First-principles data

At the r2SCAN+rVV10 level, antipolar orthorhombic Pbca HfO2 with a cobalt cation fraction of 9.38% and a compensating oxygen-vacancy concentration of 4.69% of O sites (zero stress, one Hf29Co3O61 special quasirandom structure (SQS)) shows an average effective coordination number of Co of 5.1, a mean bond distance of Co to its bonded neighbours of 2.078 Å, an average effective coordination number of Hf of 6.6, a mean bond distance of Hf to its bonded neighbours of 2.124 Å, an average effective coordination number of O of 3.4 and a mean bond distance of O to its bonded neighbours of 2.122 Å.
At the r2SCAN level, polar orthorhombic (Pca21) ZrO2 with Nb on 12.5% of the cation sites and compensating vacancies on 3.12% of the cation sites (stress-free, one quasi-random Zr27Nb4O64 cell, uniform polarization reversal through the tetragonal structure) (remark: the same calculation in r2SCAN+rVV10 missed its lab check; the tetragonal structure is distorted; real films switch at far lower fields) shows an intrinsic coercive field from the maximum slope of the switching path, forward of 8.7 MV/cm and a homogeneous-switching coercive field from the path's steepest slope, backward of 6.2 MV/cm.
At the r2SCAN level, Ni diffusion along the Σ5 (210)[001] symmetric tilt grain boundary in fcc Cu (remark: this method missed its lab check; may depend on the cell's width) shows a Q along [001] (formation + migration) of 0.95 eV, an activation energy difference relative to bulk diffusion, along the easiest direction of -1.33 eV and a lowest grain-boundary diffusion activation energy relative to bulk, including the segregation energy of -1.33 eV.
At the DD-PBE0 on HSE06 geometries level, a Hg_Ga center in monoclinic InGaZnO4 (IGZO) in P2/m, No. 10 (Ga and Zn ordered in rows, charge 0, spin 1/2, about Cs symmetry, nucleus: O with 1 Ga at 1.93 Å, 2 Zn at 2.07 Å and 1 Hg at 2.18 Å, with the most spin) shows an isotropic part of the ¹⁷O hyperfine tensor of -43.1 MHz, an anisotropic ¹⁷O hyperfine coupling constant b (A∥ = a + 2b) of -44.4 MHz, a ¹⁷O quadrupolar coupling constant C_Q of -4.37 MHz and a spin-up minus spin-down electron count in the atom's Voronoi cell of 0.263 electrons.